Simulation summary

An O atom (bonded to 3 In; 3.80 Å from the defect) at an O vacancy (charge 0; the missing O was bonded to 3 In; nearest metals In at 2.0 Å, Zn at 2.2 Å, In at 2.4 Å, In at 2.5 Å and In at 2.9 Å) in amorphous InGaZnO_x (In/Ga/Zn molar ratio 5/1/3) was studied in DFT (r2SCAN) (remark: such values missed their lab check; a learned potential made the glass; the structure isn't a minimum in HSE06; it may ionize in a larger cell), where its quadrupole coupling C_Q of ¹⁷O equals 6.60 MHz and its field-gradient asymmetry η equals 0.21. Within transition-state theory on r²SCAN+rVV10, the reaction O-H* + Ru(dmbd)(CO)3 → O-Ru(CO)3(dmbd·H)* (Ru(dmbd)(CO)3 = tricarbonyl(2,3-dimethylbutadiene)ruthenium) at a full inhibitor layer of acetic acid (bound by AcOH + OH* → C2H3O2* + H2O; 3.4 per nm²) on a-SiO2 slab with 4.1 surface OH per nm² (1.45 nm² periodic slab, gas held at 10 Pa) (remark: not checked against measurements; one patch of a glass that a learned potential made; the slab has a lower form; with estimated vibrations) is found to have a log10 of the net rate per site in s⁻¹, ignoring competing reactions (150 °C) of -24.5, a log10 of the net rate per site in s⁻¹, ignoring competing reactions (250 °C) of -19.9 and a log10 of the net rate per site in s⁻¹, ignoring competing reactions (350 °C) of -16.8. Re on Al's site in wurtzite AlN (space group P63mc) (charge 0, atom: Al with 4 N at 1.89 to 1.95 Å, 4.5 Å from the defect) was studied in HSE06 ΔSCF on r²SCAN geometries (remark: such values missed their lab check, which had only other elements), where its core-level Al 2p binding-energy shift (relative to the perfect crystal) equals 0.31 eV. Within DFT (r2SCAN), a near-interface Ga dangling bond with three N back-bonds at HfO2/GaN(0001) (0.7 Å from the HfO2/Ga-face GaN(0001) interface (interface 1), on the GaN side) (remark: one site in one model; the same calculation in HSE06 failed its lab check on Si and SiC) is found to have a transition level above valence band of GaN (+1/0) of 2.18 eV. the product complex of the gas-phase silylation MoO2I2 + Si2H6 → MoO2(SiH3)I + SiH3I (singlet) was studied in ωB97X-D3(BJ), where its Mo-I distance (bond that the reaction breaks) equals 2.85 Å, its Mo-I Mayer bond order (bond that the reaction breaks) equals 0.52, its Si-Si distance (bond that the reaction breaks) equals 6.12 Å, its Si-Si Mayer bond order (bond that the reaction breaks) equals 0.00, its Mo-Si distance (bond that the reaction forms) equals 2.54 Å and its Mo-Si Mayer bond order (bond that the reaction forms) equals 0.89. one H2O molecule on free-standing monolayer h-BN with a triangular nine-atom hole (six B and three N) whose 9 rim atoms each carry one H (in its physisorption well on the way in) was studied in r²SCAN+rVV10, where its shortest distance from the molecule's O to the sheet's H equals 2.38 Å, its longest O-H bond length in the molecule equals 0.975 Å, its largest displacement of an atom of the sheet equals 0.23 Å and its net spin moment equals 0.00 μB. Within hybrid DFT (HSE06), H interstitial near the GeO2–Ge(001) interface (0.8 Å into the amorphous GeO2 from interface 1, bonded to 1 O at charge +1, bonded to 1 O at charge -1, Fermi level at the VBM of Ge, against H2 molecules) (remark: one site in one model; not checked against measurements) is found to have a formation energy (charge +1) of -0.02 eV. Within LAK on r²SCAN geometries, an O atom (bonded to 3 In at 2.08 to 2.29 Å) in non-crystalline In2O3 (sample 2, generated by quenching, no defect introduced) (remark: such values missed their lab check; a learned potential made the glass; the sign means little, as η is near 1) is found to have a quadrupole coupling C_Q of ¹⁷O of 4.24 MHz. An O atom (bonded to 3 Hf at 2.00 to 2.12 Å; 4.4 Å into the monoclinic HfO2(010) from the electrode's outer plane) in a stack of TiN(001)/m-HfO2(010)/TiN(001) (+7.5 O/nm²) was studied in DFT (r2SCAN) (remark: one small model of the interface), where its Bader charge of O (ground state) equals -1.33 e and its gain of electrons on the atom with a core hole (in the bands within about 1 eV of the Fermi level) equals 0.00. Within LAK on r²SCAN geometries, a Zn atom (bonded to 5 O; 2.33 Å from the defect) at interstitial H (charge +1; as a hydroxyl; nearest metals Zn at 2.3 Å, In at 2.6 Å, Ga at 2.6 Å, Zn at 2.7 Å and In at 3.0 Å) in a-InGaZnO4 obtained at a quenching rate of 270 K ps⁻¹ (remark: such values missed their lab check; a learned potential made the glass) is found to have a quadrupole coupling C_Q of ⁶⁷Zn of 17.2 MHz. a free-standing (010) film of 6 cation layers cut from monoclinic (P21/c) Hf0.5Zr0.5O2 (Hf and Zr in alternate planes, with 1 HCl taken up on each face per 27 Å² cell) was studied in HSE06 on r²SCAN+rVV10 geometries (remark: this method missed its lab check; sensitive to the arrangement of H; the k-mesh can miss a band edge), where its ionisation energy (from the bulk band edge, face with the higher vacuum level) equals 9.11 eV and its ionisation energy (from the bulk band edge, face with the lower vacuum level) equals 9.06 eV. BHCl on the (111) surface of copper was studied in rev-vdW-DF2, where its net Bader charge on the adsorbate equals -0.22 e, its work function change on adsorption (one adsorbate per 0.9 nm²) equals 0.08 eV and its highest harmonic wavenumber of the adsorbate equals 1927 cm-1.